First-principles data

With DFT-PBEsol, we obtain for Ni (+1.5% [111] uniaxial strain) a magnetic moment of 0.6 μ_B/atom. In experiments on unstrained Ni (fcc, Fm-3m), the saturation moment per atom is 0.62 μB.
Calculations on MgBePbGeAs$_4$ (space group C2) (with the lattice vectors of MgBeSnPbAs$_4$) with GW (G0W0@r²SCAN) (remark: doubtful) yield a calculated electronic band gap of 0.4 eV.
With MACE-MPA-0 (machine-learned potential), we obtain for Hf$_4$CO$_2$N (space group P4/mmm) a shear modulus (VRH average) of 95.87 GPa, an E$_{VRH}$ of 255.6 GPa, an elastic tensor component C$_{11}$ of 419.1 GPa, an elastic tensor component C$_{12}$ of 225.1 GPa, an elastic tensor component C$_{13}$ of 148.4 GPa and an elastic tensor component C$_{33}$ of 423.5 GPa.
Calculations on VAu$_2$Ag$_6$ intermetallic (space group C2/m) with MACE-MPA-0 (machine-learned potential) (remark: not the ground state) yield a ΔH$_f$ of 0.1 eV/atom.